Simulation summary

Formula; Symmetry; System; Theory; Specific surface energy [J/m^2]
rhombohedral InZn16Y2; R3m, no. 160; (10-11) facet; r²SCAN; 1.17